Simulation summary

formula & space group & method & result \\
\hline
Zn2Pt9Nb & P4/mmm & r2SCAN & ε″ (interband, 3 eV) 19; ε″ (interband, 5 eV) 6.5 \\
Pt3PdTh4 & Pmm2 & r2SCAN & ε″ (interband, 3 eV) 9.8; ε″ (interband, 5 eV) 10 \\
YScRu & I4mm & r2SCAN & ε″ (interband, 0.5 eV) 41; ε″ (interband, 0.75 eV) 19; ε″ (interband, 1 eV) 31; ε″ (interband, 1.25 eV) 32; ε″ (interband, 1.5 eV) 27; ε″ (interband, 2 eV) 15 \\
Sc2Zn2Al & Immm & r2SCAN & ε″ (interband, 0.5 eV) 64; ε″ (interband, 0.75 eV) 58; ε″ (interband, 1 eV) 38; ε″ (interband, 1.25 eV) 25; ε″ (interband, 1.5 eV) 19; ε″ (interband, 2 eV) 12 \\